- Cl-capped silicon (100)-(2×1) surface, one Cl on each atom of the dimers, SnCl4 adsorbed, 1.18 nm² supercell: r2SCAN+rVV10 dipole moment change per cell upon adsorption (positive end outward = positive) -0.06 e Å, zero-point energy (ZPE) contribution to the adsorption energy 0.01 eV, ΔS_ads^harm at 250 °C, 1 bar -154 J/(mol K)
- scandium trialuminide (Al₃Sc), (243)-oriented surface, L12 structure, unreconstructed, vicinal to (111), lowest-energy edge termination in PBEsol at midway chemical potentials, whose least coordinated atom is Sc with 6 neighbours, with 0.33 more Sc atoms per period than the crystal and its terraces would have: RPBE on rescaled PBEsol geometries (remark: not checked against measurements) work function 3.64 eV